Computed values

## ordered Sr0.75Ca0.25Ge (Cm, no. 8)
r2SCAN results
volume: 27.8 Å³ per atom

## Ga4ZnP4S (R3m, no. 160), +0.5% (11-20) biaxial strain
PBEsol results
ΔE vs. the undeformed cell: 0.549 meV per atom
average in-plane stress (tensile positive): 0.876 GPa